Computed values

With PBE+D3(BJ), we obtain for Mg2ZnSi3N6 (Cm) an energy of mixing from ZnSiN2 and MgSiN2 in the R3m structure of -9.814 meV/atom.